| formula | case | functional | remark | result |
|---|---|---|---|---|
| an O vacancy with added N near the interface of monoclinic HfO2(001) on amorphous SiO2 | 0.6 Å into the amorphous SiO2 from interface 1 | HISS | one site in one model; the defect moves or rebonds away from this site; includes a wider rearrangement of the stack; not checked against measurements | passivation reaction energy (negative if exothermic) exchanging atoms with N2 molecules (Fermi level at mid-gap of monoclinic HfO2) 2.47 eV; passivation reaction energy (negative if exothermic) from NH3, releasing 3/2 H2 (Fermi level at mid-gap of monoclinic HfO2) 3.70 eV |
| (V_O + N) near the interface of GaN(0001) with overlying Al2O3 | 1.1 Å into the amorphous Al2O3 from interface 2, the N face, (000-1), of GaN against Al2O3 | HISS | one site in one model; the defect moves or rebonds away from this site; not checked against measurements | passivation reaction energy relative to N2 molecules, with the Fermi level at GaN midgap (negative if exothermic) -1.39 eV; ΔE_pass for NH3 → 3/2 H2 passivation (exothermic < 0), E_F at midgap of GaN -0.17 eV |